Computed values

non-crystalline In–Ga–Zn oxide with [In]:[Ga]:[Zn] = 3:1:1, O atom (bonded to 2 In and 2 Ga; 3.02 Å from the defect) at an O vacancy with one H 4.0 Å away (charge -1; as H on metal; the missing O was bonded to 2 In and 2 Zn; the metals nearest to the vacant site are Ga at 1.6 Å, In at 1.6 Å, Zn at 2.1 Å, Ga at 3.2 Å and Zn at 3.4 Å) by r2SCAN meta-GGA (remark: not checked against measurements; a learned potential made the glass; it may ionize in a larger cell; metals trap two of the electrons, and in HSE06 such forms are almost never as stable as charge +1; without the cell's charged background, about 0.2 eV higher per unit of positive charge; with the core hole its sign may differ) → O 1s binding energy shift without final-state effects, relative to the O average in the defect-free film 0.40 eV, change in the atom's initial-state O 1s binding energy on introducing the defect 0.04 eV
a shorted capacitor of wurtzite Al0.75Y0.25N (0001) between Mo(110) electrodes, 8 cation planes thick, ordered alloy with zigzag chains of the rarer cation, bcc Mo strained to fit the film, single domain, at the interface that the polarization points away from by r²SCAN+rVV10 (remark: not checked against measurements; the electrode is strained by up to 5.1%; an interface reacted) → areal density of N(film)–Mo(electrode) contacts 20.1 per nm², d<sub>min</sub>(N_film–Mo_electrode) 2.05 Å, mean interfacial bond length between film N and electrode Mo 2.34 Å, areal density of Al(film)–Mo(electrode) contacts 18.8 per nm², d<sub>min</sub>(Al_film–Mo_electrode) 2.74 Å, mean interfacial bond length between film Al and electrode Mo 3.00 Å
ZrO<sub>2</sub>(-111) (monoclinic, clean surface), ordered monolayer of the sulfonic acid C4H10O3S (R-SO3H → RSO3* + H*, R = butyl, H* on a surface anion), areal density 2.25 nm⁻², 1-molecule supercell by BEEF-vdW on rev-vdW-DF2 geometries (remark: this kind of calculation missed its lab check; such changes were mostly too negative) → surface-dipole contribution to the work function change on coating (vacuum-level step, no band bending) -1.18 eV
CH<sub>3</sub>CN adsorbed on a silicon-terminated CoSi<sub>2</sub>(111) slab precovered with 2.7 cobalt atoms per nm², 1.12 nm² of surface per periodic cell by RPBE//rev-vdW-DF2 (remark: the same calculation in rev-vdW-DF2 missed its lab check on clean surfaces) → binding energy to the surface (negative if bound) -0.46 eV, coverage-induced change in adsorption energy from the clean surface (positive if weaker) -0.06 eV